First-principles data

1. fluorine substituting for oxygen in amorphous InGaZnO4, ½F2 and ½O2 reservoirs, electron chemical potential at the CBM, O site with Ga/Zn/In bonds of 1.86/1.97/2.21 Å in the defect-free cell: HSE06 (relaxed in HSE06) (remark: a learned potential made the glass; not checked against measurements; one site in one model; includes a lasting rearrangement of the glass) energy required to form the defect in charge state -1 0.88 eV
2. CHCO adsorbate on Ru(10-11): r²SCAN+rVV10//rev-vdW-DF2 (remark: the same calculation in rev-vdW-DF2 missed its lab check) ΔEf (vs. CH4(g), H2O(g), H2(g)) 1.87 eV